| Formula | Space group | System | Method | Remark | Result |
|---|---|---|---|---|---|
| CH2CC* → CHCC* + H* on Ir(211) | - | - | rev-vdW-DF2 | not checked against measurements | energy change of the surface reaction, each species adsorbed on its own 0.33 eV |
| wurtzite Al0.67Sc0.33N alloyed with Zn and Hf at 8.33% and 8.33% of the cation sites, respectively | - | zero pressure, one Al24Sc16Hf4Zn4N48 SQS, single-domain state | HSE06 | not checked against measurements | second-order elastic constant C11 287 GPa; second-order elastic constant C12 151 GPa; second-order elastic constant C13 135 GPa; second-order elastic constant C33 161 GPa; second-order elastic constant C44 100 GPa |
| InGaZnO4 (amorphous, quench rate = 270 K/ps) | - | Zn atom (bonded to 4 O; 3.58 Å from the defect) at an O vacancy (charge +2; the missing O was bonded to 1 In, 1 Ga and 1 Zn; nearest metals Zn at 1.7 Å, In at 2.1 Å, Ga at 2.9 Å, Zn at 3.2 Å and Zn at 3.5 Å) | r2SCAN | such values missed their lab check; a learned potential made the glass; includes a lasting rearrangement of the glass | C_Q(⁶⁷Zn) -18.8 MHz; asymmetry parameter η of the electric field gradient tensor 0.81 |
| the second transition state in the aqueous cleavage of the Si-N bond of Si(NH2)3-NHSiH3 (a cluster model of silicon nitride) by H3PO4 with H3O⁺ | - | 3 further explicit waters, etchant at 1 mol/L, its parts already together, associative path; at this point: H transfer | ωB97M-V/SMD//B3LYP-D4 | - | bond order (Wiberg) of the Si–N linkage to the departing fragment 0.84; q_IAO(central Si) 1.77 e; intrinsic atomic orbital (IAO) charge of the departing nitrogen -1.17 e |
| H substitutional at the Se site of freestanding single-layer 2H-WSe2 | - | - | HSE06 | such sites, shapes and spins missed their lab check | M_tot (spin only, q = +1) 0.0 μB; d(H–W) to the nearest neighbour at q = +1 2.04 Å; Bader charge of the H atom in charge state +1 -0.45 e; M_tot (spin only, q = 0) 1 μB; d(H–W) to the nearest neighbour at q = 0 1.90 Å; Bader charge of the H atom in charge state 0 -0.42 e |
| tetragonal niobium palladium arsenide Nb5Pd4As4 | I4/m | geometry optimized at the r²SCAN level | HSE06 | - | average Fermi velocity 3.84 ×10⁵ m/s |
| gaseous BCl3 | - | from the crystal with space group P63/m, 2 formula units per primitive cell | rev-vdW-DF2 | - | molecular dipole moment 0.00 D; minimum harmonic wave number 245 1/cm; ⟨B–Cl⟩ 1.744 Å |
| HfO2 glass | - | reaction Hf-O + HCl → Hf-Cl + H-O of one molecule with one Hf-O bond, one typical site with d(Hf–O) = 2.12 Å, CN(attacked Hf) = 6 O, CN(leaving O) = 4 Hf, ∠Hf–O–Hf = 89°, 102° and 137° to this bond | rev-vdW-DF2 on r²SCAN+rVV10 geometries | the same calculation in r2SCAN+rVV10 missed its lab check on reaction energies; a learned potential made the glass; other bonds change too; the search is unsure in glasses with a metal; the molecule falls apart with no barrier | reaction energy relative to the gas-phase molecule and the pristine glass (negative = exothermic) 1.80 eV |